{"compound": "the reaction Sc(N(CH3)2)3* → Sc(N(CH3)2)2* + N(CH3)2* on Al/Sc-terminated Al3Sc(111)", "method": "rev-vdW-DF2", "breaking Sc-N bond distance at the TS [Å]": 3.93, "ν_imag of the transition state (magnitude, slab frozen) [cm-1]": 49, "q_Bader(ads) at the TS [e]": -0.50, "ZPE correction to Ea,fwd [eV]": -0.04}